DFT results

At the r²SCAN+rVV10 level, Ce1 Cs2 Pm1 Se4 (P2/m) shows a ΔHf of -2.03 eV per atom.
According to r²SCAN, Cl1 Cu6 In1 O8 (Fm-3m) has a ΔHf of -0.97 eV per atom.
According to r²SCAN, Ti2AlGe3 (Amm2) has a ΔHf of -0.47 eV per atom.
At the r²SCAN+rVV10 level, Ca1 Se16 Ti8 (P-3m1) shows a ΔHf of -1.39 eV per atom.
At the r²SCAN level, Mo1 Np1 O6 Sc1 (P42nm) shows a ΔHf of -3.04 eV per atom.
According to r²SCAN+U, usovite-type Ba2CaCuV2F14 has a ΔHf of -3.51 eV per atom.
According to r²SCAN+rVV10, Cl2 Ge1 Y2 (R-3m) has a ΔHf of -1.96 eV per atom.
At the r²SCAN level, Ce1 N2 Ra1 (P63/mmc) shows a ΔHf of -1.12 eV per atom.